SrMgGe2O6 (C2/c, no. 15) by DFT (r2SCAN) -> Sr phonon band center 144 cm-1, Mg phonon band center 314 cm-1, Ge phonon band center 298 cm-1, O phonon band center 464 cm-1